DFT results

We ran DFT-r2SCAN on Sr6CuGa in Amm2 and found that its saturation magnetization is 0.017 T and its spin polarization at the Fermi level is 11 %.

When Ba2PtPuO6 in C2/m is calculated with r2SCAN+U, the saturation magnetization is 0.14 T and the spin polarization at the Fermi level is 100 %.

We ran DFT-r2SCAN on TaMnCoRu in F-43m and found that its saturation magnetization is 1.03 T and its spin polarization at the Fermi level is 46 %.

When K3Pt2O6 in R-3 is calculated with DFT-r2SCAN, the saturation magnetization is 0.064 T and the spin polarization at the Fermi level is -81 %.

When K3CrPu2Se6 in C2/m is calculated with r2SCAN+rVV10, the saturation magnetization is 0.45 T.

When Pd5Pt3 in I-4m2 is calculated with DFT-r2SCAN, the saturation magnetization is 0.24 T and the spin polarization at the Fermi level is -26 %.

When ScTiGa in P4/nmm is calculated with DFT-r2SCAN, the saturation magnetization is 0.17 T and the spin polarization at the Fermi level is 0.0 %.

When Sc2AlCrS6 in R3 is calculated with DFT-r2SCAN, the saturation magnetization is 0.18 T.

We ran r2SCAN+rVV10 on Ca5PuTe6 in C2/m and found that its saturation magnetization is 0.18 T and its spin polarization at the Fermi level is 79 %.

We ran DFT-r2SCAN on Mn2NiSi in I-4m2 and found that its saturation magnetization is 0.078 T and its spin polarization at the Fermi level is -25 %.

When Rb2HgNpCl6 in R3 is calculated with r2SCAN+U, the saturation magnetization is 0.086 T.

When CrPd5Cu2 in Pbam is calculated with DFT-r2SCAN, the saturation magnetization is 0.34 T and the spin polarization at the Fermi level is 50 %.

When Sr5Ga2As in I4/mcm is calculated with DFT-r2SCAN, the saturation magnetization is 0.10 T and the spin polarization at the Fermi level is 32 %.

When CaTi4O8 in C2/m is calculated with r2SCAN+U, the saturation magnetization is 0.13 T.

When C28H16Cu2F8N2O10 in P-1 is calculated with r2SCAN+rVV10, the saturation magnetization is 0.036 T.

When La3InSb in Fmmm is calculated with r2SCAN+rVV10, the saturation magnetization is 0.080 T and the spin polarization at the Fermi level is 35 %.